Calculated properties

Within a mean-field microkinetic model on optB88-vdW//rev-vdW-DF2 (worse than guessing on published processes), thermal ALD of Rh on Rh(211) from Rh(cod)Cp, then HCOOH (doses: 10 Pa for 2 s then 100 Pa for 10 s, with 5 s purges, cod: 1,5-cyclooctadiene) (remark: this model missed its lab check; every site acts as a step edge in the model; the precursor already loosens a ligand as it lands; the model has no sink for the precursor's carbon, so any that stays limits growth; self-limited growth, with solid C favoured; may be a numerical spike) is found to have a net Rh growth per cycle (300 °C) of 0.21 atoms/nm².